First-principles data

* isolated Ta(ads) at step B (triangular microfacet) of Ru(0001): RPBE (remark: the same calculation in r2SCAN+rVV10 missed its lab check on barriers) hopping barrier on the upper terrace 0.484 eV, hopping barrier along the step's foot 0.636 eV, barrier for descending the step by a hop, from its upper edge 0.364 eV, Ehrlich-Schwoebel barrier by a hop (descent saddle less terrace saddle) 0.080 eV, barrier for descending the step by exchange, from its upper edge 0.488 eV, Ehrlich-Schwoebel barrier by exchange (descent saddle less terrace saddle) 0.204 eV